Simulation summary

Task: estimate the r2SCAN+rVV10 result for CrUO5(SO4) in P21/c.
Answer: calculated band-gap energy 2.29 eV